## NiSi (space group Pnma), randomly placed Cl atoms on Si sites, 3.1 per 100 lattice sites, or 6% of the Si sites
PBEsol results
typical Cl–Cl nearest-neighbor distance: 4.61 Å
typical interatomic distance from chlorine to the closest silicon atom: 2.88 Å
typical interatomic distance from chlorine to the closest nickel atom: 2.23 Å
typical Si–Si nearest-neighbor distance: 2.64 Å
typical interatomic distance from silicon to the closest nickel atom: 2.27 Å
typical Ni–Ni nearest-neighbor distance: 2.63 Å

## Cu (space group Fm-3m, no. 225), Cl randomly substituted for Cu, N_defects/N_sites = 5.8/100
PBEsol results
typical Cl–Cl nearest-neighbor distance: 3.09 Å
typical interatomic distance from chlorine to the closest copper atom: 2.38 Å
typical Cu–Cu nearest-neighbor distance: 2.47 Å